zinc blende boron nitride, Ti replacing B, charge 0, spin 1/2, about D2d symmetry, nucleus: B with 4 N at 1.56 Å, 3.62 Å from the atom with the most spin, mean of 2 alike by hybrid DFT (HSE06) (remark: in a test radical the isotropic part was over 25% off the all-electron value) => isotropic ¹¹B hyperfine coupling a 0.00 MHz, axial ¹¹B hyperfine coupling b (A∥ = a + 2b) 0.51 MHz